Computed values

Crystal	Space group	System	Functional	Remark	Net moment [μB/atom]
V3Ni	Pm-3n, No. 223	keeping the V3Pt lattice	DFT-PBEsol	-	0.00
LiFeS2O8	C2/m	at 6 GPa	DFT-PBEsol	-	0.42
V3Se4S2	-	atomically thin sheet	PW91	-	0.14
VNbO4	Cmmm, No. 65	-	DFT-PBE	-	0.30
MgMnGe	P4/nmm, No. 129	-1.5% uniaxial deformation along [001]	DFT-PBE	-	0.68
AgCrP2Se6	-	atomically thin sheet, uniaxial ΔL/L_0 = +2.4% along the in-plane direction orthogonal to a shortest lattice vector	DFT-HSE06	-	0.30
Na2CoAlF7	Imma, No. 74	-	DFT-r2SCAN	-	0.00
PtNiCo2	P4mm, No. 99	-	WC	-	1.13
NiBr2	R-3m, No. 166	(0001) biaxial strain, ε = +2.4%	vdW-DF-C09	-	0.67
NaCoCl3	Cmcm, No. 63	(001) biaxial strain, ε = +0.8%	DFT-PBE	doubtful: the cell isn't fully relaxed	0.60
ScCo6InN2	P4/mmm	-	RPBE	-	0.54
FeCoNi2	Pmmm, No. 47	(001) biaxial strain, ε = -2%	revPBE	-	1.40
Mn2SiO5	Cmc2_1, No. 36	-	DFT-r2SCAN	-	1.00
Hf3V4Fe3Si6	P-62m, No. 189	-	DFT-PBE	-	0.40
Ta2TiVGe4	P2/m	-	DFT-PBE	-	0.10
HfTiV2O8	Imm2, No. 44	-	DFT-PBE	-	0.17
Li5CrFe4O10	R-3m, No. 166	-	DFT-r2SCAN	-	0.15
VSnSe4	P2/m, No. 10	ε = +3.6% along [001], all other strain components zero	DFT (LDA)	-	0.08
TbTe	P-6m2	on the lattice of ZrTe	DFT-PBE	-	3.20
FeNiO3	R-3, No. 148	under biaxial strain of +2% in the (10-10) plane, other dimensions fixed	DFT-PBE	-	0.00
rutile VO2	P42/mnm	-	DFT-PBEsol	-	0.33
Mn3CoSi4	R3, No. 146	-	DFT-r2SCAN	-	0.83
Sr2Co2O5	P4/mmm, No. 123	FM spin arrangement	DFT-r2SCAN	-	0.64
CuMnO2	P-1, No. 2	keeping the NaMnO2 lattice	DFT-r2SCAN	-	0.00